Simulation summary

Within r²SCAN + Boltzmann transport with a constant mean free path, Sn4As3 in R-3m (r²SCAN geometry) (remark: not checked against measurements; without dispersion, so weakly bound layers or chains may lie too far apart) is found to have a transverse orbital magnetoresistance Δρ/ρ at Bλ = 100 T nm (averaged over three axes) of 4.8 %, a transverse orbital magnetoresistance Δρ/ρ at Bλ = 1000 T nm (averaged over three axes) of 97 %, an orbital Δρ/ρ (B ∥ I, three-axis average, Bℓ = 100 T nm) of 2.5 % and an orbital Δρ/ρ (B ∥ I, three-axis average, Bℓ = 1000 T nm) of 48 %.

Within HSE06 + Boltzmann transport with a constant mean free path, Ga3Pd2La in P6/mmm (r²SCAN geometry) (remark: not checked against measurements) is found to have a transverse orbital magnetoresistance Δρ/ρ at Bλ = 100 T nm (averaged over three axes) of 3.2 %, a transverse orbital magnetoresistance Δρ/ρ at Bλ = 1000 T nm (averaged over three axes) of 58 %, an orbital Δρ/ρ (B ∥ I, three-axis average, Bℓ = 100 T nm) of 1.2 % and an orbital Δρ/ρ (B ∥ I, three-axis average, Bℓ = 1000 T nm) of 16 %.

InNb3 in Pm-3n (r²SCAN geometry) was studied in HSE06 + Boltzmann transport with a constant mean free path (remark: not checked against measurements; the lattice has imaginary phonons at 295 K in one or more functionals), where its transverse orbital magnetoresistance Δρ/ρ at Bλ = 100 T nm (averaged over three axes) equals 2.2 %, its transverse orbital magnetoresistance Δρ/ρ at Bλ = 1000 T nm (averaged over three axes) equals 57 %, its orbital Δρ/ρ (B ∥ I, three-axis average, Bℓ = 100 T nm) equals 0.77 % and its orbital Δρ/ρ (B ∥ I, three-axis average, Bℓ = 1000 T nm) equals 8.3 %.

Sn3Hf5 in P63/mcm (r²SCAN geometry) was studied in r²SCAN + spin-orbit coupling + Boltzmann transport with a constant mean free path (remark: not checked against measurements), where its transverse orbital magnetoresistance Δρ/ρ at Bλ = 100 T nm (averaged over three axes) equals 2.0 %, its transverse orbital magnetoresistance Δρ/ρ at Bλ = 1000 T nm (averaged over three axes) equals 45 %, its orbital Δρ/ρ (B ∥ I, three-axis average, Bℓ = 100 T nm) equals 0.75 % and its orbital Δρ/ρ (B ∥ I, three-axis average, Bℓ = 1000 T nm) equals 14 %.